With HISS, we obtain for the (001) surface of LiCaAs (Pnma) (7.8 Å film) a calculated band gap of 1.41 eV. Calculations on Li2Sc2Ti3RuO12 (P1, No. 1) with PBEsol yield a calculated band gap of 0.00 eV.